First-principles data

formula; space group; method; result
trigonal NaPuVCl6; P-31c; HSE06 hybrid DFT; computed band gap 2.76 eV
monoclinic Li4BiCoO6; C2; r2SCAN+U; "energy above hull 2 meV/atom; density 5.77 g/cm³; formation energy with spin-orbit coupling -1.693 eV/atom"